Calculated properties

[DFT-r2SCAN] ordered In₀.₅Al₀.₅Bi [No. 160]: volumetric mass density = 6.572 g cm⁻³, mean NN distance = 2.812 Å, a = 4.639 Å, c = 45.54 Å, mean Bi-site bond distance (CN = 4) = 2.844 Å